Calculated properties

[HSE06 with spin–orbit coupling] InAlP (In content 68.75%)/In₀.₆₂₅Al₀.₂₅Ga₀.₁₂₅As heterojunction grown on InP(001): electron barrier from the first layer into the second = -0.524 eV, hole barrier from the first layer into the second = -0.386 eV, computed first layer's gap = 1.835 eV, computed second layer's gap = 0.924 eV
[HSE06 with spin–orbit coupling] AlGaN (Al content 12.5%)/AlGaN (Al content 62.5%) heterojunction grown on GaN(0001): electron barrier from the first layer into the second = 0.594 eV, computed first layer's gap = 3.466 eV, computed second layer's gap = 4.310 eV
[HSE06 with spin–orbit coupling] AlAsSb (Sb content 93.75%)/InAsSb (Sb content 6.25%) heterojunction grown on GaSb(001): electron barrier from the first layer into the second = -1.392 eV, hole barrier from the first layer into the second = 0.099 eV, computed first layer's gap = 1.502 eV, computed second layer's gap = 0.208 eV
[HSE06 with spin–orbit coupling] Ge/SiGe (Ge content 71.875%) heterojunction grown on Ge(001): electron barrier from the first layer into the second = -0.114 eV, hole barrier from the first layer into the second = 0.172 eV, computed first layer's gap = 0.716 eV, computed second layer's gap = 0.774 eV
[HSE06 with spin–orbit coupling] AlGaN (Al content 43.75%)/AlGaN (Al content 75%) heterojunction grown on AlN(0001): electron barrier from the first layer into the second = 0.428 eV, computed first layer's gap = 4.265 eV, computed second layer's gap = 5.042 eV
[HSE06 with spin–orbit coupling] InAs0.625Sb0.375/Al0.1875Ga0.8125Sb on GaSb(001) (remark: a layer has next to no gap): electron barrier from the first layer into the second = 0.873 eV, hole barrier from the first layer into the second = -0.095 eV, computed first layer's gap = 0.022 eV, computed second layer's gap = 0.800 eV
[a dielectric-dependent hybrid with spin–orbit coupling] Y₀.₅Bi₀.₅Al₀.₅Lu₀.₅O₃/AgNbO₃ heterojunction grown on Y₀.₅Bi₀.₅Al₀.₅Lu₀.₅O₃(001) (remark: this method failed a lab check: barrier for electrons): electron barrier from the first layer into the second = -1.933 eV
[HSE06 with spin–orbit coupling] GaAs/In₀.₃₁₂₅Al₀.₆₈₇₅As₀.₆₈₇₅P₀.₃₁₂₅ heterojunction grown on GaAs(001): electron barrier from the first layer into the second = 0.185 eV, hole barrier from the first layer into the second = 0.410 eV, computed first layer's gap = 1.304 eV, computed second layer's gap = 1.899 eV
[a dielectric-dependent hybrid with spin–orbit coupling] PbZr₀.₅Sn₀.₅O₃/LaScO₃ heterojunction grown on PbZr₀.₅Sn₀.₅O₃(001) (remark: this method failed a lab check: barrier for electrons): electron barrier from the first layer into the second = 1.832 eV
[HSE06 with spin–orbit coupling] AlAsSb (Sb content 12.5%)/AlGaAs (Al content 81.25%) heterojunction grown on AlAs(001): electron barrier from the first layer into the second = 0.149 eV, hole barrier from the first layer into the second = 0.185 eV, computed first layer's gap = 1.646 eV, computed second layer's gap = 1.980 eV
[HSE06 with spin–orbit coupling] Si₀.₉₀₆₂₅Ge₀.₀₆₂₅Sn₀.₀₃₁₂₅/SiGe (Ge content 21.875%) heterojunction grown on Si₀.₇₅Ge₀.₂₅(001): electron barrier from the first layer into the second = 0.062 eV, hole barrier from the first layer into the second = -0.029 eV, computed first layer's gap = 0.990 eV, computed second layer's gap = 1.023 eV
[HSE06 with spin–orbit coupling] In₀.₁₂₅Al₀.₁₈₇₅Ga₀.₆₈₇₅Sb/AlGaSb (Al content 93.75%) heterojunction grown on InAs(110): electron barrier from the first layer into the second = 0.220 eV, hole barrier from the first layer into the second = 0.376 eV, computed first layer's gap = 0.749 eV, computed second layer's gap = 1.345 eV